Computed values

GW (G0W0@r²SCAN) gives BaGa2B2O7 (Cmcm) a theoretical minimum direct energy gap of 7.15 eV, a quasiparticle renormalization factor Z at the VBM of 0.79, a CBM quasiparticle weight Z of 0.85, a theoretical Eg^SOC of 7.11 eV and a theoretical direct gap Eg,dir with spin-orbit coupling included of 7.15 eV.

hybrid DFT (HSE06) gives monoclinic NiSb2F8·6H2O (P2_1/c) a theoretical minimum direct energy gap of 6.38 eV and a theoretical Eg^SOC of 6.31 eV.

GW (G0W0@r²SCAN) predicts that monoclinic AsTeSe (C2/m) has a theoretical minimum direct energy gap of 0.72 eV, a quasiparticle renormalization factor Z at the VBM of 0.75, a CBM quasiparticle weight Z of 0.76, a theoretical Eg^SOC of 0.54 eV and a theoretical direct gap Eg,dir with spin-orbit coupling included of 0.54 eV.

hybrid DFT (HSE06) gives Na2Mg2O3 (P21/c) a theoretical minimum direct energy gap of 4.23 eV and a theoretical Eg^SOC of 4.22 eV.

hybrid DFT (HSE06) predicts that tetragonal NiSbO4 (I4_1md) has a theoretical minimum direct energy gap of 0.88 eV.

hybrid DFT (HSE06) predicts that tetragonal TlCu7S4 (P4/n) has a theoretical minimum direct energy gap of 1.83 eV, a theoretical Eg^SOC of 1.57 eV and a theoretical direct gap Eg,dir with spin-orbit coupling included of 1.76 eV.

hybrid DFT (HSE06) gives monoclinic Na3Cd2SbS6 (C2/m) a theoretical minimum direct energy gap of 1.76 eV, a theoretical Eg^SOC of 1.65 eV and a theoretical direct gap Eg,dir with spin-orbit coupling included of 1.77 eV.

hybrid DFT (HSE06) gives rhombohedral MgTiSn(PO4)3 (R3c) a theoretical minimum direct energy gap of 2.48 eV and a theoretical Eg^SOC of 2.48 eV.

hybrid DFT (HSE06) gives rhombohedral K2LiMoCl6 (R-3m) a theoretical minimum direct energy gap of 3.56 eV.

hybrid DFT (HSE06) predicts that RaCrF6 (C2/m) has a theoretical minimum direct energy gap of 3.12 eV and a theoretical Eg^SOC of 3.12 eV.

hybrid DFT (HSE06) gives antifluorite Mg2Pb a theoretical minimum direct energy gap of 0.64 eV and a theoretical Eg^SOC of 0.00 eV.

hybrid DFT (HSE06) gives trigonal NaSrLaF6 (P3) a theoretical minimum direct energy gap of 9.47 eV and a theoretical Eg^SOC of 9.41 eV.

r²SCAN+rVV10 gives monoclinic K2Ce2SnSe6 (C2/m) a theoretical minimum direct energy gap of 0.48 eV and a theoretical Eg^SOC of 0.41 eV.

hybrid DFT (HSE06) gives orthorhombic K2Fe(SO4)F3 (Pbcn) a theoretical minimum direct energy gap of 4.08 eV.

r²SCAN+U gives Rb2CuPu3O12 (P-1) a theoretical minimum direct energy gap of 1.13 eV and a theoretical Eg^SOC of 0.92 eV.

hybrid DFT (HSE06) gives cubic Ni3VSe4 (P-43m) a theoretical minimum direct energy gap of 1.38 eV.